Calculated properties

[r²SCAN+rVV10//rev-vdW-DF2] the reaction CH3OH* → CH2OH* + H* on Mo(110) precovered with 2.7 CH2CHCH2 per nm², 1.12 nm² cell (remark: the same calculation in rev-vdW-DF2 missed its lab check on clean surfaces' barriers; any barrier to entering the layer is left out): E_TS − E(gas-phase reactant) = 0.12 eV
[LAK on r²SCAN geometries] amorphous InZnO_x (In/Zn = 2/1), O atom (neighbours Zn at 2.00 Å (which has 4 O), In at 2.08 Å (4 O), In at 2.17 Å (5 O), In at 2.31 Å (6 O); 2.79 Å from the defect) at an O vacancy (charge +1; the missing O was bonded to 3 In; nearest metals In at 1.9 Å, In at 2.1 Å, In at 2.2 Å, Zn at 3.5 Å and Zn at 3.6 Å) (remark: a learned potential made the glass; the structure isn't a minimum in HSE06; it may ionize in a larger cell; this form is never the stable one in HSE06): atomic s spin population ρ_s in the PAW sphere = 0.006 electrons, on-site p spin magnetisation within the PAW radius = 0.052 electrons